Simulation summary

HSE06 on r2SCAN+rVV10 geometries predicts that P21/c-phase Hf0.5Zr0.5O2 with 6.25% of the cation sites taken by Al and 3.12% of the anion sites taken by F (zero stress, one Hf15Zr15Al2O62F2 special quasirandom structure (SQS)) (remark: not checked against measurements) has a highest occupied energy level vs. that of the polar Pca2_1 polymorph, aligned on the anions of 0.06 eV and a conduction band edge relative to that of the polar Pca21 phase, with levels aligned at the anions of -0.23 eV.